Computed values

Crystal; System; Functional; Remark; Result
Y2Si2O7 with an amorphous structure; one Ne atom, at one cell's bottleneck, in a ring of 2 Y, 2 Si and 4 O atoms, centred 1.51 Å from the nearest atom of the undisturbed glass, closest contact Ne to O 2.22 Å; PBE0-D3(BJ) on r2SCAN+rVV10 geometries; "not checked against measurements; a learned potential made the glass; bonds of the glass change"; "activation energy of permeability (peak of the lowest-barrier path across the glass, gas-phase reference) 2.06 eV; percolation barrier for diffusion through the glass, measured from the deepest site 1.95 eV"
TaF5 on the Si(100)-(2×1):Cl surface, one Cl on every dimer atom; coverage 0.85 per nm², intact; r2SCAN+rVV10; at best metastable, as a reacted form is lower in r2SCAN+rVV10; "adsorbate net charge from Bader analysis -0.09 e; VL shift upon adsorption 0.29 eV"
first reaction intermediate in the aqueous-phase scission of the Si–N linkage of SiF3–NHSi(NH2)3 (modelling SiNₓ) by F⁻; "3 further explicit waters, etchant at 1 mol/L, associative path; at this point: adduct"; ωB97M-V/SMD//B3LYP-D4; -; "Wiberg bond index of the Si–N bond to the leaving group 0.78; q_IAO(central Si) 1.99 e; IAO charge on the leaving N -1.20 e"
baddeleyite-type hafnium oxide; W atom occupying a Hf lattice site next to a Hf monovacancy (W_Hf–V_Hf), net spin 1 μB at charge +1 and 0 μB at charge 0, in a metastable form at charge 0; HSE06 hybrid DFT; "one charge is never the lowest (negative U); the host also self-traps holes; such barriers missed their lab check, and real ones can be far lower"; Marcus barrier for valence-band hole capture by the 0 charge state 0.01 eV
CuAu-type InGaAs2; Pd interstitial (Pd_i), an ordered alloy, in the lowest form on its migration path; r2SCAN meta-GGA; "a rival form or path lies close; not checked against measurements"; Ω_rel at q = 0 8.0 Å³
β-Si3N4(0001) with 6.0 OH and 6.0 NH per nm²; "etch step (*N)2Si(OH)2 + H2O(g) + H2O(g) → (*N)Si(OH)3 + *NH + H2O(g) (H2O breaking the Si-N back bond, with a second H2O as the proton's relay; once the site has reacted with 1 H2O; the site also has a dative bond to *NH2), 1.50 nm² cell"; r2SCAN+rVV10; "not checked against measurements; the surface is metastable, as it has a lower form"; simultaneous adsorption energy of both reactant molecules (below zero when bound) -1.32 eV
amorphous In-Ga mixed oxide with a molar In-to-Ga ratio of 1:5; "Ga atom (with a share of the trapped electrons; neighbours O at 1.88, 1.91 and 1.93 Å; nearest metal In at 2.63 Å; 2.63 Å from the defect) at interstitial H (charge -1; as a hydroxyl; nearest metals Ga at 2.5 Å, Ga at 2.5 Å, Ga at 2.6 Å, Ga at 2.6 Å and Ga at 2.9 Å)"; r2SCAN meta-GGA; "not checked against measurements; a learned potential made the glass; metals trap two of the electrons, and in HSE06 such forms are almost never as stable as charge +1; includes a lasting rearrangement of the glass; without the cell's charged background, about 0.2 eV higher per unit of positive charge; with the core hole its sign may differ"; "Ga 1s BE shift (initial state only) vs. mean Ga BE of the defect-free film 0.08 eV; initial-state Ga 1s core-level shift (CLS) from the same atom's binding energy in the pristine structure -0.01 eV"
the reaction CH3CH(CH3)OH* → CH3CH(CH3)O* + H* on Mo(110) precovered with 2.9 (CH3)3CN per nm²; 1.75 nm² cell; harmonic transition-state theory on optB88-vdW//rev-vdW-DF2; "the same calculation in rev-vdW-DF2 missed its lab check on clean surfaces' barriers; any barrier to entering the layer is left out; may be too fast, as any rise to the separated fragments isn't counted"; log10 of the reactive sticking coefficient at 300 °C, neglecting site blocking by the layer -0.7
sixfold-coordinated site on ScF3(100); reaction Sc(NMe2)2* + F* + Ga(NMe2)3(g) → Sc(NMe2)3* + GaF(NMe2)2(g) at a top Sc atom (originally bonded to 6 F), 1.62 nm² cell; rev-vdW-DF2//r2SCAN+rVV10; "not checked against measurements; a state may be metastable"; ligand uptake energy (negative = exothermic) 1.34 eV
N_O near the a-HfO2/a-In3GaZn2O8 interface; 0.5 Å into the amorphous In3GaZn2O8 from interface 1, at a site bonded to 1 Ga + 1 Hf + 1 Zn; HSE06 hybrid DFT; "one site in one model; this method missed its lab check"; a_iso (14N, atom with the most spin, q = +2) 22.7 MHz
gaseous WCl3(NH2); name: amidotrichlorotungsten; G0W0@ωB97X-D3(BJ)//ωB97X-D3(BJ); not checked against measurements; "EB of occupied level 7 (numbered from the HOMO, degenerate levels grouped) 12.1 eV; EB of occupied level 8 (numbered from the HOMO, degenerate levels grouped) 12.4 eV; EB of occupied level 9 (numbered from the HOMO, degenerate levels grouped) 12.5 eV; EB of occupied level 10 (numbered from the HOMO, degenerate levels grouped) 12.6 eV; EB of occupied level 11 (numbered from the HOMO, degenerate levels grouped) 13.0 eV; EB of occupied level 12 (numbered from the HOMO, degenerate levels grouped) 13.4 eV"
theta-alumina; Ga atom occupying an Al lattice site next to a Hf atom occupying an Al lattice site (Ga_Al–Hf_Al), charge 0, spin 1/2, on the Al site with 4 O at a mean 1.77 Å and the Al site with 6 O at a mean 1.93 Å, about C1 symmetry, nucleus: Al with 6 O at 1.83 to 2.00 Å, 3.06 Å from the atom with the most spin; HSE06 hybrid DFT; "this charge is never the stable one; the isotropic part lacks core polarization"; "²⁷Al isotropic hyperfine coupling constant 49.3 MHz; ²⁷Al dipolar hyperfine coupling b (A∥ = a_iso + 2b) 1.51 MHz"
thermal ALD of Mo5Si3 on Si-terminated Mo5Si3(110) using MoBr4 and then SiH3N(CH3)2; doses: 10 Pa for 2 s then 100 Pa for 10 s, with 5 s purges; a mean-field microkinetic model on RPBE//rev-vdW-DF2 (worse than guessing on published processes); "this model missed its lab check; growth from the precursor alone may be false; some by-products' volatility is assumed; self-limited growth, off the film's composition; the amount may depend on the film's assumed reach"; "net growth per cycle of molybdenum at a deposition temperature of 400 °C 5.1 atoms/nm²; net growth per cycle of silicon at a deposition temperature of 400 °C 10 atoms/nm²"
N2H4 on F-precovered Rh(111) (11.9 F/nm²); 1.01 nm² cell; rev-vdW-DF2; this method missed its lab check on clean surfaces; "energy of adsorption (negative = exothermic) -3.26 eV; adsorption energy relative to that on the clean surface (positive = destabilized) -1.69 eV"
SiH3(NMe2) adsorbed on hydroxylated MgO(111), with 13.1 bridging OH per nm²; coverage 1.09 per nm², intact; r2SCAN+rVV10; -; minimum H-bond length, surface O-H···N (H···acceptor distance) 2.12 Å
a-InGaZnO4 model prepared by cooling at 3 K/ps; random O atom, defect-free; LAK with a full core hole on r2SCAN geometries; "such values missed their lab check; a learned potential made the glass"; "centroid of the O K-edge X-ray absorption spectrum between 528 and 548 eV, broadened by 1 eV, aligned to the experimental peak of ZnO and averaged over the 4 sites where O is coordinated by 1 In, 1 Ga and 2 Zn 538.42 eV; E_centroid (O K-edge XAS, 528–548 eV, 1 eV broadening, calibrated to expt. ZnO peak, avg. of the 3 sites bonded to 1 In + 3 Zn) 538.45 eV"